First-principles data

crystal & symmetry & system & functional & remark & result \\
\hline
SiHCl$_3$ adsorbed on hydroxylated wurtzite ZnO(10$\bar{1}$0), with 3.0 terminal OH, 3.0 bridging OH and 3.0 H$_2$O per nm² & - & coverage 0.75 per nm², reacted: split into SiOH2Cl2 (with OH from the surface, unbound) and Cl (on Zn), 1 Si-Cl bond opened & rev-vdW-DF2//r2SCAN+rVV10 & not checked against measurements; other products may be lower & E$_{ads}$ for reactive adsorption from the gas phase (negative if exothermic) -1.43 eV \\
4H-carborundum & - & Au$_\text{C}$ center, at the 2b Wyckoff position with 4 Si nearest neighbours, average distance 1.88 Å & G0W0 from r2SCAN + r2SCAN relaxation energies & spin-orbit coupling matters here, and is left out; less sure for a partly filled d or f shell; an unsure finite-size correction; the host's gap may be too narrow; not converged with the cell's size; not checked against measurements & ε(3+/2+) − E$_v$ 1.17 eV \\
SiO2 on Si(001) (model 2) & - & Si atom (bonded to 2 O at 1.65 to 1.67 Å and 2 Si at 2.33 to 2.45 Å; 4.3 Å from the defect's centre; 0.4 Å into the amorphous SiO2 from the interface) at interstitial H (charge -1; 3.1 Å into the Si from the interface) in a stack & HSE06 ΔSCF & atoms' shifts narrowly missed their lab check; one small model of the interface; the frozen core made Si's shifts 12% too large in test molecules; includes this model's interface dipole & ΔBE(Si 2p) vs. the interior mean of defect-free Si 1.52 eV \\
aqueous reaction between H$_2$O and the [BF$_2$(OH)$_2$]⁻ anion yielding HF and [BF(OH)$_3$]⁻ & - & 1 mol dm⁻³ in pure water, undissociated forms, no explicit solvent & DLPNO-CCSD(T)/CBS//B3LYP-D4 plus ωB97M-V/SMD solvation & ωB97M-V favors borates' fluorination far too much, to judge by measurements; the continuum hydrates HF too weakly & ΔG$_{rxn}$ at 25 °C 53.7 kJ/mol \\
lone molybdenum adatom on suspended monolayer 1H-MoTe$_2$ with one oxygen dopant replacing an Te atom of the upper face & - & - & RPBE on r2SCAN+rVV10 geometries & the same calculation in r2SCAN+rVV10 missed its lab check & E$_b$ at the lowest-energy site, relative to the free atom (positive = bound) 3.27 eV; transition-state energy for penetration relative to the free atom 0.23 eV; ΔE at the most stable site, relative to an adatom on the defect-free sheet -2.70 eV; relative energy of the pass-through transition state (zero: adatom on pristine sheet) 0.81 eV \\
clean C54 TiSi$_2$(001) surface & - & O atom (bonded to H and C, and to Ti of the surface) of intact adsorbed acetic acid, adsorbed at a surface density of 0.64 × 10¹⁴ per cm² & r2SCAN on r2SCAN+rVV10 geometries & the thin slab distorts; the surface is metastable, as it has a lower form & Bader effective charge of oxygen in the ground state -1.20 e; final-state Bader charge of O, including the core-hole charge -0.78 e; Bader electron gain ΔN of the adsorbate in response to core ionization (overestimates the transferred charge) 0.46 \\
monoclinic indium gallium zinc oxide & P2/m & Sn$_\text{Ga}$ center, row-ordered Ga/Zn, charge state +1 & r2SCAN & such values missed their lab check, which had only other elements & initial-state Ga 2p BE shift vs. pristine bulk (one atom, 3.2 Å from defect center) 0.54 eV; initial-state chemical shift of the Zn 2p binding energy with respect to the defect-free host, averaged over 2 atoms located 3.2 Å from the center of the defect 0.53 eV; initial-state chemical shift of the Ga 2p binding energy with respect to the defect-free host, averaged over 2 atoms located 3.4 Å from the center of the defect 0.38 eV; initial-state chemical shift of the Zn 2p binding energy with respect to the defect-free host, averaged over 4 atoms located 3.4 Å from the center of the defect 0.37 eV; initial-state In 3d BE shift vs. pristine bulk (one atom, 3.7 Å from defect center) 0.33 eV \\
gas-phase oxidative addition Pt(acac)2 + HCl → PtH(acac)2Cl & - & acac: acetylacetonate & transition-state theory with Eckart tunneling on r2SCAN-D4//ωB97X-D3(BJ) & the same calculation in ωB97M-V missed its lab check on rates; a far lower saddle may exist; may be far slower at low pressure & log₁₀ of the second-order rate constant (cm³ molecule⁻¹ s⁻¹) in the infinite-pressure limit at 100 °C -46.7; log₁₀ of the second-order rate constant (cm³ molecule⁻¹ s⁻¹) in the infinite-pressure limit at 200 °C -39.5; log₁₀ of the second-order rate constant (cm³ molecule⁻¹ s⁻¹) in the infinite-pressure limit at 300 °C -34.8; log₁₀ of the second-order rate constant (cm³ molecule⁻¹ s⁻¹) in the infinite-pressure limit at 400 °C -31.5 \\